First-principles data

crystal; space group; system; method; remark; isotropic ²⁷Al HFCC [MHz]; ²⁷Al dipolar hyperfine coupling b (A∥ = a_iso + 2b) [MHz]
wurtzite aluminum nitride; -; zinc replacing aluminum paired with sulfur replacing nitrogen, charge +1, spin 1/2, about Cs symmetry, nucleus: Al with 4 N at 1.87 to 1.91 Å, 1.91 Å from the atom with the most spin, mean of 2 alike; PBEsol on HSE06 geometries; the isotropic part lacks core polarization; -14.5; 0.58
α-Al2O3; R-3c; Hf on Al's site next to Y on Al's site, charge 0, spin 1/2, about C3 symmetry, nucleus: Al with 6 O at 1.82 to 1.99 Å, 2.9 Å from the atom with the most spin, mean of 3 alike; DD-PBE0 on HSE06 geometries; the isotropic part lacks core polarization; 6.04; 0.45
polar orthorhombic hafnia; Pca2_1, #29; yttrium replacing hafnium paired with aluminum replacing hafnium, charge -1, spin 1/2, about C1 symmetry, nucleus: Al with 6 O at 1.90 to 2.04 Å, part of the defect, 1.9 Å from the atom with the most spin; HSE06; "this charge is never the stable one; the electron may be partly the host's own; the isotropic part lacks core polarization"; -30.3; 0.92
cubic diamond (carbon); -; substitutional aluminum atom paired with a substitutional aluminum atom, charge +1, spin 1/2, about Cs symmetry, nucleus: Al with 6 C at 1.86 to 2.30 Å and 1 Al at 2.19 Å, part of the defect, 1.94 Å from the atom with the most spin; r2SCAN on HSE06 geometries; the isotropic part lacks core polarization; -44.5; 11.9
rutile tin dioxide; -; nitrogen replacing oxygen paired with aluminum replacing tin, charge -1, spin 1/2, about C2v symmetry, nucleus: Al with 5 O at 1.92 to 1.97 Å and 1 N at 2.03 Å, part of the defect, 2.03 Å from the atom with the most spin; HSE06; the isotropic part lacks core polarization; -24.3; 0.59